Simulation summary

| crystal | symmetry | system | theory | remark | electron affinity [eV] | experiment |
|---|---|---|---|---|---|---|
| CdSe | - | (10-10) thin film, about 15 Å thick, with sulfur in place of the outermost selenium | PBE+D3(BJ) | - | 4.67 | - |
| Ga3As2Sb | Imm2 | (010) surface, 18.5 Å film | PBEsol | - | 4.08 | - |
| monoclinic ZrO2 | P21/c | (001) surface, 10.6 Å film | PBE | doubtful: a label or description may not fit the structure that was computed | 3.19 | ZrO2 (phase not stated): electron affinity = 2.5 eV |
| ScAlO3 | R3c | (11-20) surface, 7.6 Å film | PBEsol | - | 2.88 | - |
| ordered Ga0.8Al0.2P | - | (100) thin film, around 9 Å thick, {310} surface in the parent cubic setting | PBE0@PBE | - | 2.82 | - |
| tetragonal WO3(100) slab | P4/ncc | film thickness 13.4 Å | BLYP | - | 7.42 | WO3 (P21/c): electron affinity = 6.4 eV |
| Hf2TiSe6 | R-3 | sheet, 1 layer | PW91 | - | 5.26 | - |
| rhombohedral SnZnSe2 | R3m | 2D slab, 4L | r²SCAN+D3(BJ) | doubtful | 6.38 | - |
| SnGeSe2 | Pmc21 | sheet, 2 layers | PBE0@PBE | doubtful | 2.82 | - |
| beta-Si3N4 | P63/m | (0001) surface, 4.3 Å film | PBE+D3 | - | 4.53 | Si3N4 (amorphous): electron affinity = 2 eV |
| Al5GaSe6 | - | 2D slab | PBEsol | doubtful | 3.78 | - |
| trigonal HfPt2S6 | P-31m | 2D slab, 1L | HSE06@PBE | - | 4.36 | - |
| trigonal Si3Ge2Sn(11-20) slab | P3m1 | 6.0 Å film with H-terminated surfaces | PBE | - | 3.24 | - |
| tetragonal HfO2(100) slab | P4_2/nmc | film thickness 7.1 Å | revPBE | - | 1.72 | HfO2 (phase not stated): electron affinity = 2.7 eV |
| cubic SrH2(111) slab | Fm-3m | film thickness 10.2 Å | r²SCAN | - | 2.35 | - |
| rhombohedral CuInSe2(11-20) slab | R3m | film thickness 6.2 Å | PBE | - | 4.56 | CuInSe2 (I-42d): electron affinity = 4.58 eV |